We ran r2SCAN on orthorhombic Ba3Pt7Au8 (112) (Cmmm) and found that its surface energy is 1.21 J/m^2.

We ran r²SCAN+U+rVV10 on triclinic LiCrF6 (P-1) (remark: the magnetic order is undecided) and found that its magnetic moment per atom is 0.12 μB per atom.